{"compound": "RuAl2", "space_group": "P4/mmm", "method": "PET-MAD-S 1.6 (machine-learned potential)", "volume per atom [Å3/atom]": 16.6}
{"compound": "K2LiOs2O6", "space_group": "R-3, #148", "system": "-1.6% uniaxial strain parallel to [0001]", "method": "DFT (PBE)", "mean ε_trans [%]": 0.220}
{"compound": "8H-SiC", "space_group": "P63mc", "system": "+1.5% biaxial strain in the (0001) plane, other dimensions held", "method": "DFT (PBE)", "calculated bandgap [eV]": 1.73, "experiment": "unstrained SiC (8H, P63mc): band gap = 2.86 eV (indirect, exciton gap)"}
{"compound": "zinc-blende Si0.5Ge0.5", "space_group": "F-43m, #216", "system": "under biaxial strain of -1.2% in the (110) plane", "method": "PBE+rVV10L", "strain energy per atom [meV per atom]": 3.593, "average in-plane stress (σxx + σyy)/2 (tensile > 0) [GPa]": -2.188}